{"compound": "clean Ru(0001)", "system": "reaction Ru(chd)(CO)3 → Ru(chd)(CO)2* + CO* (Ru(chd)(CO)3 = tricarbonyl(1,3-cyclohexadiene)ruthenium) at a full inhibitor layer of acetic acid (bound by AcOH → C2H3O2* + ½ H2; 7.6 per nm²), less one molecule per cell,, 1.57 nm² cell, gas at 10 Pa", "method": "transition-state theory on rev-vdW-DF2//r²SCAN+rVV10", "remark": "not checked against measurements; from a constrained structure, not a true saddle; the final products' energy is unknown; the inhibitors move aside, over an unknown barrier; with estimated vibrations", "log10(net TOF / s⁻¹) at 150 °C, without competing reactions": -38.2, "log10(net TOF / s⁻¹) at 250 °C, without competing reactions": -31.7, "log10(net TOF / s⁻¹) at 350 °C, without competing reactions": -27.2}
{"compound": "HCl adsorbed on the Co (0001) facet", "method": "optB88-vdW//rev-vdW-DF2", "remark": "the same calculation in rev-vdW-DF2 missed its lab check", "Ead (negative = bound) [eV]": -0.25}
{"compound": "Mo(N(CH₃)₂)3 on the Si termination of Mo₃Si(110)", "method": "r²SCAN+rVV10//rev-vdW-DF2", "remark": "the same calculation in rev-vdW-DF2 missed its lab check", "formation energy w.r.t. Mo(s) + CH₄(g) + NH₃(g) + H₂(g) [eV]": 4.48}
{"compound": "am-InGaZnO₄", "system": "O atom (bonded to 1 In, 1 Ga and 1 Zn; 3.47 Å from the defect) at an O vacancy holding one H (charge -1; as H on metal; the missing O was bonded to 3 In and 1 Ga; nearest metals Ga at 2.0 Å, Ga at 2.2 Å, In at 2.3 Å, In at 2.3 Å and In at 2.9 Å)", "method": "LAK on r²SCAN geometries", "remark": "such values missed their lab check; a learned potential made the glass; metals trap two of the electrons, and in HSE06 such forms are almost never as stable as charge +1; includes a lasting rearrangement of the glass", "electric quadrupole coupling constant C_Q of the O-17 nucleus [MHz]": 4.78}
{"compound": "aluminium nitride (AlN)", "space_group": "P6₃mc", "system": "ordered alloy with magnesium at a site fraction x = 1/8 on the aluminum sublattice, wurtzite structure, neutral Al7MgN8 cell of symmetry P3m1, in shear on (10-10) along [-12-10], other stresses relaxed", "method": "r²SCAN", "elastic strain energy per atom at a shear strain of 21% [meV atom⁻¹]": 123.2, "elastic strain energy per atom at a shear strain of 22.8% [meV atom⁻¹]": 140.9, "elastic strain energy per atom at a shear strain of 24.5% [meV atom⁻¹]": 158.3}
{"compound": "sphalerite-structure GaN:Er (25 at.% of cations)", "system": "stress-free, one quasi-random Ga36Er12N48 cell", "method": "r²SCAN+rVV10", "average AIM (Bader) charge of Ga [e]": 1.61, "average AIM (Bader) charge of Er [e]": 1.90, "average AIM (Bader) charge of N [e]": -1.68}
{"compound": "amorphous In-Ga-Zn-O (In:Ga:Zn = 3:1:2)", "system": "Zn atom (bonded to 4 O; 2.70 Å from the defect) at interstitial H (charge -1; as a hydroxyl; nearest metals In at 2.4 Å, In at 2.5 Å, Ga at 2.6 Å, Zn at 2.7 Å and Zn at 2.8 Å)", "method": "LAK on r²SCAN geometries", "remark": "such values missed their lab check; a learned potential made the glass; metals trap two of the electrons, and in HSE06 such forms are almost never as stable as charge +1; the sign means little, as η is near 1", "⁶⁷Zn quadrupole coupling constant (C_Q) [MHz]": 19.7}
{"compound": "gas-phase DEA reaction AsO₂F + e⁻ → AsOF⁻ + O", "method": "PBE0-D3(BJ)//ωB97X-D3(BJ)", "remark": "not checked against measurements", "thermochemical threshold at 0 K [eV]": 1.20}
{"compound": "SiMe4 adsorbed on α-cristobalite SiO2(101) with 4.9 Si-CH3 per nm²", "system": "coverage 0.61 per nm², intact", "method": "ωB97M-V//r²SCAN+rVV10", "remark": "not checked against measurements", "energy of adsorption, negative when adsorption is favorable [eV]": -0.35}
{"compound": "tetragonal pentamolybdenum trisilicide (Mo₅Si₃)", "space_group": "I4/mcm", "system": "C_{Si}, the 4a Si site", "method": "PBEsol", "remark": "not checked against measurements", "relative formation energy of C (most stable site = 0) under extreme Mo-rich conditions, at which a native defect forms at no energy cost [eV]": 0.13, "relative formation energy of C (most stable site = 0) under extreme Si-rich conditions, at which a native defect forms at no energy cost [eV]": 1.01, "ΔEf relative to the most stable C site (midpoint chemical potentials) [eV]": 0.16}
{"compound": "S-covered Mo(110) at a coverage of 4.8 S atoms/nm², starting from the clean surface", "system": "reaction S(g) → S(surface), 0.84 nm² cell", "method": "rev-vdW-DF2//r²SCAN+rVV10", "remark": "r2SCAN+rVV10 missed its lab check", "avg. reaction energy, zero to current coverage [eV]": -6.25}
{"compound": "amorphous Al₂O₃ surface bearing 7.2 OH groups per nm²", "system": "full inhibitor layer of benzenethiol (bound by PhSH + OH* → C6H5S* + H2O), 1.11 nm² cell, 2.7 molecules per nm²", "method": "r²SCAN+rVV10", "remark": "one patch of a glass that a learned potential made; the full layer is unfavourable at 200 °C and 100 Pa; the slab has a lower form", "largest gap diameter with the least tightly bound molecule missing [angstrom]": 2.9, "van der Waals surface coverage": 0.85, "maximum pinhole diameter [angstrom]": 2.5, "mean vertical distance from the surface to the molecules' topmost atoms [angstrom]": 3.5}
{"compound": "zinc-blende GaAs", "space_group": "F-43m", "system": "interstitial C, charge 0, spin 1, about Cs symmetry, nucleus: Ga with 1 C at 1.97 Å and 3 As at 2.43 to 2.54 Å, 1.97 Å from the atom with the most spin, the higher in isotropic coupling's size of 2 such", "method": "DD-PBE0 on HSE06 geometries", "remark": "the isotropic part lacks core polarization", "gallium-69 contact hyperfine constant [MHz]": 93.7, "⁶⁹Ga anisotropic hyperfine parameter b (A∥ = a + 2b) [MHz]": 4.36}
{"compound": "elementary step COOH* → CO* + OH* over the Si termination of hexagonal MoSi₂(101̄1)", "method": "RPBE//rev-vdW-DF2", "remark": "not checked against measurements; the surface itself rearranges", "reaction energy for separately adsorbed reactants and products [eV]": -1.05}
{"compound": "a-SiO₂/a-InGaZnO₄ stack", "system": "In atom (bonded to 6 O at 2.09 to 2.31 Å; 2.2 Å into the amorphous InGaZnO4 from the interface) in a stack", "method": "PBEsol ΔSCF on HSE06 geometries", "remark": "atoms' shifts narrowly missed their lab check; one small model of the interface", "In 3d XPS peak shift towards higher binding energy from the average position inside the amorphous InGaZnO₄ [eV]": 0.38, "In 3d BE shift due to initial-state effects, relative to the average BE inside the a-InGaZnO₄ layer [eV]": 0.28, "final-state part of the In 3d CLS (vs. a-InGaZnO₄ interior mean) [eV]": 0.10}
{"compound": "PtAl2", "space_group": "Fm-3m", "system": "fluorite-type structure, in tension along [100], other stresses relaxed", "method": "PBEsol", "remark": "past the first instability in r2SCAN", "true axial stress σt under 40% tensile strain [GPa]": 33.8, "true axial stress σt under 42.5% tensile strain [GPa]": 35.2, "true axial stress σt under 45% tensile strain [GPa]": 36.3, "true axial stress σt under 47.5% tensile strain [GPa]": 37.2, "true axial stress σt under 50% tensile strain [GPa]": 37.8, "true axial stress σt under 52.5% tensile strain [GPa]": 38.1}